DFT results

With rev-vdW-DF2, we obtain for Hf in place of one Ir atom 2.2 Å below the Ir(111) surface (remark: this method missed its lab check on pure metals) a substitution energy (Hf taken from solid Hf, Ir returned to solid Ir) of -3.14 eV and a segregation energy (from the like site 4.4 Å deep, negative if this site is favored) of -0.66 eV.
With rev-vdW-DF2, we obtain for Cl in place of one Si atom 4.5 Å below the Si-terminated IrSi(011) surface (axes b < a < c) (remark: this method missed its lab check on pure metals; a whole plane shifted sideways, so it may depend on the slab's size) a substitution energy (Cl taken from gaseous HCl minus ½ H2, Si returned to solid Si) of 4.07 eV.
With rev-vdW-DF2, we obtain for N in place of one Ti atom 0.8 Å below the Si/Ti-terminated TiSi(210) surface (axes b < c < a, N relaxes off the site) (remark: this method missed its lab check on pure metals) a substitution energy (N taken from gaseous NH3 minus 3/2 H2, Ti returned to solid Ti) of 3.03 eV and a segregation energy (from the like site 5.1 Å deep, negative if this site is favored) of -0.67 eV.
Calculations on an Ru atom occupying an Ta site in amorphous Ir$_{45}$Ta$_{55}$ (sample mean, one value per site) with PBEsol on r2SCAN geometries (remark: not checked against measurements; a learned potential made the glass; only 2 sites gave a value) yield a substitution energy (against bulk Ru and bulk Ta) of -0.19 eV.
Calculations on one H dopant at a first-layer W lattice site of the W(110) slab (H sits at the side of the vacancy, whose formation is included) with rev-vdW-DF2 (remark: this method missed its lab check on pure metals; metastable, as the impurity lies lower away from the site) yield a substitution energy (H taken from gaseous ½ H2, W returned to solid W) of 1.03 eV and a segregation energy (from the like site 4.4 Å deep, negative if this site is favored) of -1.98 eV.
Calculations on the PtSi(011) slab with one Ru atom substituted at the Pt site 4.0 Å below its Si-terminated surface (lattice parameters b < a < c) with rev-vdW-DF2 (remark: this method missed its lab check on pure metals) yield a substitution energy (Ru taken from solid Ru, Pt returned to solid Pt) of -0.15 eV.
Calculations on Ni/Si-terminated NiSi(111) with one Si atom 4.9 Å below the surface replaced by Hf (lattice parameters b < a < c) with BEEF-vdW on rescaled rev-vdW-DF2 geometries (remark: the same calculation in rev-vdW-DF2 missed its lab check on pure metals) yield a substitution energy (Hf taken from solid Hf, Si returned to solid Si) of 0.43 eV.
Calculations on W in place of one Si atom in the top plane of the Si-terminated tetragonal WSi2(112) surface with BEEF-vdW on rescaled rev-vdW-DF2 geometries (remark: the same calculation in rev-vdW-DF2 missed its lab check on pure metals) yield a substitution energy (W taken from solid W, Si returned to solid Si) of 2.44 eV and a segregation energy (from the like site 4.4 Å deep, negative if this site is favored) of 0.11 eV.
Calculations on carbon substituted for one titanium atom lying 1.3 Å beneath the aluminum-terminated (110) surface of gamma TiAl (planes indexed using the cell with four atoms, the carbon atom shifts off its site when relaxed) with BEEF-vdW on rescaled rev-vdW-DF2 geometries (remark: the same calculation in rev-vdW-DF2 missed its lab check on pure metals; metastable, as a structure with a displaced host atom lies lower) yield a substitution energy (C taken from gaseous CH4 minus 2 H2, Ti returned to solid Ti) of 2.99 eV and a segregation energy (from the like site 4.2 Å deep, negative if this site is favored) of 0.18 eV.
Calculations on Sc-terminated ScSi(010) with one Sc atom in the surface plane replaced by Ti (axes c < a < b) with rev-vdW-DF2 (remark: this method missed its lab check on pure metals) yield a substitution energy (Ti taken from solid Ti, Sc returned to solid Sc) of 0.79 eV and a segregation energy (from the like site 4.8 Å deep, negative if this site is favored) of 0.34 eV.
With rev-vdW-DF2, we obtain for Zn in place of one Nb atom 1.2 Å below the Si-terminated NbSi2(10-12) surface (remark: this method missed its lab check on pure metals) a substitution energy (Zn taken from solid Zn, Nb returned to solid Nb) of 1.75 eV and a segregation energy (from the like site 4.1 Å deep, negative if this site is favored) of -1.87 eV.
With r2SCAN+rVV10 on rescaled rev-vdW-DF2 geometries, we obtain for substitutional Br on one Al site 4.0 Å below the Al-terminated Al$_{3}$Ti(110) surface (remark: the same calculation in rev-vdW-DF2 missed its lab check on pure metals) a substitution energy (Br taken from gaseous HBr minus ½ H2, Al returned to solid Al) of 2.02 eV.
Calculations on substitutional B at a top-layer Al site of the Al/Sc-terminated Al$_{3}$Sc(111) surface (relaxed B position: off-site) with BEEF-vdW on rescaled rev-vdW-DF2 geometries (remark: the same calculation in rev-vdW-DF2 missed its lab check on pure metals) yield a substitution energy (B taken from gaseous BH3 minus 3/2 H2, Al returned to solid Al) of 0.88 eV and a segregation energy (from the like site 4.9 Å deep, negative if this site is favored) of -0.34 eV.
With rev-vdW-DF2, we obtain for W in place of one N atom in the top plane of the N-terminated ε-TaN(10-11) surface (relaxed W position: off-site) (remark: this method missed its lab check on pure metals) a substitution energy (W taken from solid W, N returned to gaseous NH3 minus 3/2 H2) of 4.65 eV.
Calculations on substitutional O on one Si site 4.5 Å below the Si-terminated CoSi$_{2}$(111) surface (relaxed O position: off-site) with BEEF-vdW on rescaled rev-vdW-DF2 geometries (remark: the same calculation in rev-vdW-DF2 missed its lab check on pure metals; the thin clean slab is slightly more stable with its upper planes slid; in this small cell a structure with slid planes lies lower) yield a substitution energy (O taken from gaseous H2O minus H2, Si returned to solid Si) of 2.76 eV.
Calculations on one P dopant at a first-layer Cu lattice site of the Cu(110) slab with RPBE on rescaled rev-vdW-DF2 geometries (remark: the same calculation in rev-vdW-DF2 missed its lab check on pure metals) yield a substitution energy (P taken from gaseous PH3 minus 3/2 H2, Cu returned to solid Cu) of -0.66 eV and a segregation energy (from the like site 3.7 Å deep, negative if this site is favored) of -1.04 eV.
With r2SCAN+rVV10 on rescaled rev-vdW-DF2 geometries, we obtain for C-doped stepped Ru(10-15) (one dopant atom on the Ru site 0.8 Å below the surface) (relaxed C position: off-site) (remark: the same calculation in rev-vdW-DF2 missed its lab check on pure metals) a substitution energy (C taken from gaseous CH4 minus 2 H2, Ru returned to solid Ru) of 3.45 eV and a segregation energy (from the like site 3.9 Å deep, negative if this site is favored) of -1.05 eV.
Calculations on one N dopant at a first-layer Rh lattice site of the Rh(111) slab (relaxed N position: off-site) with RPBE on rescaled rev-vdW-DF2 geometries (remark: the same calculation in rev-vdW-DF2 missed its lab check on pure metals; metastable, as the impurity lies lower away from the site) yield a substitution energy (N taken from gaseous NH3 minus 3/2 H2, Rh returned to solid Rh) of 2.23 eV and a segregation energy (from the like site 4.3 Å deep, negative if this site is favored) of -1.65 eV.
With BEEF-vdW on rescaled rev-vdW-DF2 geometries, we obtain for one Zn dopant at a first-layer Mo lattice site of the Mo(100) slab (remark: the same calculation in rev-vdW-DF2 missed its lab check on pure metals) a substitution energy (Zn taken from solid Zn, Mo returned to solid Mo) of -1.15 eV and a segregation energy (from the like site 4.6 Å deep, negative if this site is favored) of -2.03 eV.
With rev-vdW-DF2, we obtain for one H-for-Al substitution 2.3 Å deep in θ-CuAl$_{2}$(001) with Al termination (H sits at the side of the vacancy, whose formation is included) (remark: this method missed its lab check on pure metals) a substitution energy (H taken from gaseous ½ H2, Al returned to solid Al) of 1.10 eV and a segregation energy (from the like site 4.7 Å deep, negative if this site is favored) of -0.23 eV.
With RPBE on rescaled rev-vdW-DF2 geometries, we obtain for Al in place of one Si atom 0.4 Å below the Si-terminated ZrSi2(021) surface (axes c < a < b) (remark: the same calculation in rev-vdW-DF2 missed its lab check on pure metals) a substitution energy (Al taken from solid Al, Si returned to solid Si) of 0.46 eV and a segregation energy (from the like site 5.3 Å deep, negative if this site is favored) of 0.18 eV.
Calculations on Sn in place of one Al atom 4.4 Å below the Al/Ir-terminated IrAl(110) surface with r2SCAN+rVV10 on rescaled rev-vdW-DF2 geometries (remark: the same calculation in rev-vdW-DF2 missed its lab check on pure metals) yield a substitution energy (Sn taken from solid α-Sn, Al returned to solid Al) of 3.04 eV.
Calculations on an Mo atom occupying an Ru site in amorphous Ru$_{37}$Ta$_{37}$N$_{26}$ (sample mean, one value per site) with r²SCAN (remark: not checked against measurements; a learned potential made the glass; only 2 sites gave a value) yield a substitution energy (against bulk Mo and bulk Ru) of 0.49 eV.
Calculations on P in place of one Ni atom 2.1 Å below the Al/Ni-terminated NiAl(110) surface with RPBE on rescaled rev-vdW-DF2 geometries (remark: the same calculation in rev-vdW-DF2 missed its lab check on pure metals) yield a substitution energy (P taken from gaseous PH3 minus 3/2 H2, Ni returned to ferromagnetic solid Ni) of 1.74 eV and a segregation energy (from the like site 4.2 Å deep, negative if this site is favored) of -0.56 eV.
With BEEF-vdW on rescaled rev-vdW-DF2 geometries, we obtain for a single Al-for-Rh substitution 0.5 Å deep in Si-terminated RhSi(011) (MnP prototype) (lattice parameters b < a < c) (remark: the same calculation in rev-vdW-DF2 missed its lab check on pure metals) a substitution energy (Al taken from solid Al, Rh returned to solid Rh) of 1.52 eV and a segregation energy (from the like site 3.3 Å deep, negative if this site is favored) of 0.05 eV.
Calculations on B occupying a single Ru vacancy in CsCl-type RuSi, 4.2 Å below the mixed Ru–Si termination of the (110) surface (relaxed B position: off-site) with r2SCAN+rVV10 on rescaled rev-vdW-DF2 geometries (remark: the same calculation in rev-vdW-DF2 missed its lab check on pure metals) yield a substitution energy (B taken from gaseous BH3 minus 3/2 H2, Ru returned to solid Ru) of 3.26 eV.
Calculations on substitutional Mg on the Ni site 0.7 Å below the Ni-terminated δ-Ni$_{2}$Si(100) surface (cell edges b₀ < a₀ < c₀, Mg sits off the site in the optimized structure) with r2SCAN+rVV10 on rescaled rev-vdW-DF2 geometries (remark: the same calculation in rev-vdW-DF2 missed its lab check on pure metals; the clean slab may be magnetic) yield a substitution energy (Mg taken from solid Mg, Ni returned to ferromagnetic solid Ni) of 0.18 eV.
Calculations on Al/Co-terminated CoAl(110) with one Co atom 0.2 Å below the surface replaced by Zn with r2SCAN+rVV10 on rescaled rev-vdW-DF2 geometries (remark: the same calculation in rev-vdW-DF2 missed its lab check on pure metals; the slab may have a lower magnetic state) yield a substitution energy (Zn taken from solid Zn, Co returned to ferromagnetic solid Co) of -0.21 eV and a segregation energy (from the like site 4.1 Å deep, negative if this site is favored) of -1.89 eV.
With rev-vdW-DF2, we obtain for substitutional I on one Si site 1.4 Å below the Si-terminated NiSi$_{2}$(111) surface (remark: this method missed its lab check on pure metals; metastable, as the impurity lies over 1 eV lower away from the site) a substitution energy (I taken from gaseous HI minus ½ H2, Si returned to solid Si) of 3.69 eV and a segregation energy (from the like site 4.6 Å deep, negative if this site is favored) of -0.06 eV.
With BEEF-vdW on rescaled rev-vdW-DF2 geometries, we obtain for substitutional C on one Al site 1.1 Å below the Al-terminated Al$_{3}$Ta(110) surface (relaxed C position: off-site) (remark: the same calculation in rev-vdW-DF2 missed its lab check on pure metals) a substitution energy (C taken from gaseous CH4 minus 2 H2, Al returned to solid Al) of 3.77 eV and a segregation energy (from the like site 4.0 Å deep, negative if this site is favored) of 0.40 eV.
Calculations on substitutional Br on one Si site 2.5 Å below the Si-terminated (112) surface of tetragonal MoSi$_{2}$ with rev-vdW-DF2 (remark: this method missed its lab check on pure metals) yield a substitution energy (Br taken from gaseous HBr minus ½ H2, Si returned to solid Si) of 3.33 eV and a segregation energy (from the like site 4.4 Å deep, negative if this site is favored) of -0.16 eV.
With r2SCAN+rVV10 on rescaled rev-vdW-DF2 geometries, we obtain for Al-terminated RuAl(100) with one Al atom in the surface plane replaced by Ru (remark: the same calculation in rev-vdW-DF2 missed its lab check on pure metals; magnetic, but relaxed without spin) a substitution energy (Ru taken from solid Ru, Al returned to solid Al) of 3.09 eV.